Calculated properties

Q: What does DFT-HSE06 give for V on Al's site in wurtzite AlN (P63mc) (charge +2)?
A: The on-site force constant of V along the softest direction is 34.0 eV/Å², the middle eigenvalue of the on-site force-constant matrix of V is 39.6 eV/Å² and the largest eigenvalue of the on-site force-constant matrix of V is 39.6 eV/Å².

Task: estimate the DFT-r2SCAN result for In-site vanadium in indium gallium zinc oxide (R3m) (modeled as ordered, charge state q = +2).
Answer: on-site force constant of V along the softest direction 18.6 eV/Å², middle eigenvalue of the on-site force-constant matrix of V 27.6 eV/Å² and largest eigenvalue of the on-site force-constant matrix of V 27.6 eV/Å²

Task: estimate the DFT-HSE06 result for V on Ge's site in zinc-blende GeSi (F-43m) (ordered model, charge -1, 2 unpaired electrons) (remark: from a small supercell, whose images affect the defect strongly).
Answer: onsite force constant Φii of the vanadium atom along any direction 12.2 eV/Å²

Q: What does DFT-r2SCAN give for Si-site vanadium in 4H-silicon carbide (P63mc) (4H phase, silicon k position, net charge +1 on the defect)?
A: The on-site force constant of V along the softest direction is 24.6 eV/Å², the middle eigenvalue of the on-site force-constant matrix of V is 28.7 eV/Å² and the largest eigenvalue of the on-site force-constant matrix of V is 28.7 eV/Å².